DFT results

Compound, Space group, Case, Theory, Remark, Result, expt.
rocksalt TiN(1 1 0), "Fm3̄m, cubic", 4.5 Å thick layer, PBE, -, density of states within about 0.2 eV of the Fermi level 0.574 states/eV per atom, -
Ta3Nb2Si3C2, Imm2, -, optB88-vdW, -, formation energy -0.16 eV/atom, -
chalcopyrite AgGaS₂, "I4̄2d, tetragonal", -, HSE06@PBE, -, calculated band gap 2.03 eV, band gap 2.73 eV (direct)
HfTa2C3, Immm, "neutral C vacancy (site 1 of 2), 30-atom cell, from the pure elements", vdW-DF-C09, doubtful: it includes the strain energy of another functional's geometry, formation energy 1.11 eV, -
ordered Mg₀.₆Zn₀.₄O, "C2/m, monoclinic", -, rigid-ion Morse (force field), without LO-TO splitting, highest zone-center phonon 665 cm-1, -
zincblende InSb, -, "neutral interstitial antimony, 32-atom supercell, Sb-rich conditions", SevenNet-0 (machine-learned potential), -, formation energy 1.71 eV, -
MoSiC₂, "P4̄m2, tetragonal", "niobium on the molybdenum site, substituted fraction x = 1/8", MACE-MPA-0 (machine-learned potential), -, substitution energy -0.48 eV, -
InGaAlP₃(112̄0), "P3m1, trigonal", 7.9 Å thick layer, LDA, -, ionization potential 5.64 eV, -